Relaxed structures from a DFT study of a free-standing (111) film of 5 cation layers cut from monoclinic (P21/c) HfO2; with 4 × (O replaced by NH) on each face per 49 Å² cell

They can include metastable forms, forms that only their symmetry keeps from distorting, and reference structures, such as a clean host or a free molecule. Many lattices were held, and may come from another functional. Learned potentials proposed many of the starting structures, and made any amorphous part.

A film (8 H, 20 Hf, 8 N and 32 O atoms), relaxed in r2SCAN+rVV10:
68
Lattice="7.2621 0 0 -3.1046 6.6914 0 0 0 29.5" pbc="T T F"
H 1.671 5.341 7.002
H -0.22 0.62 7.083
H 3.588 2.141 7.175
H -0.468 2.168 7.506
N -0.331 1.233 7.891
O -1.256 6.037 7.906
N 1.787 5.351 8.015
N 3.513 2.076 8.195
Hf 1.754 1.041 8.924
Hf 5.036 0.61 9.031
Hf -0.146 4.864 9.144
Hf 3.193 4.095 9.207
O 1.265 3.183 9.548
O 5.216 4.113 9.604
N 0.163 6.666 10.01
O 3.034 5.901 10.199
O 5.59 1.661 10.656
O 1.058 0.963 10.926
O 3.269 3.285 11.099
O -0.141 4.381 11.334
Hf 5.269 3.408 11.658
Hf 1.347 2.918 11.761
Hf 6.516 0.235 11.94
Hf -0.472 6.467 12.022
O -2.373 5.464 12.355
O 1.505 6.582 12.572
O -0.465 2.218 12.775
O 2.329 1.509 13.038
O 1.87 3.984 13.438
O 4.653 3.239 13.708
O -0.404 5.551 13.974
O 3.477 6.66 14.141
Hf 1.563 5.696 14.508
Hf -2.308 5.189 14.589
Hf 2.808 2.556 14.725
Hf 6.191 2.052 14.81
O 4.291 1.084 15.175
O 0.902 2.179 15.345
O 3.084 4.51 15.601
O -1.396 3.749 15.88
O -1.839 6.242 16.272
O 0.948 5.534 16.555
O 6.27 1.153 16.741
O 2.869 2.283 16.945
Hf 0.97 1.286 17.277
Hf 4.371 0.833 17.383
Hf -0.878 4.836 17.568
Hf 2.472 4.34 17.65
O 0.611 3.328 17.949
O 4.434 4.466 18.177
O 2.511 0.157 18.374
O 2.201 6.096 18.651
O 4.822 1.891 19.069
O 0.373 1.116 19.336
O 2.495 3.542 19.739
N -0.787 4.597 19.758
Hf 0.543 3.009 20.109
Hf 4.59 3.701 20.105
Hf 5.632 0.417 20.387
Hf -1.111 6.588 20.362
N 4.193 5.731 21.098
O 0.743 6.685 21.125
N 5.931 2.38 21.303
N 1.565 1.781 21.711
H 2.458 2.062 22.107
H 4.117 5.584 22.111
H 6.028 2.47 22.314
H 0.972 1.533 22.498
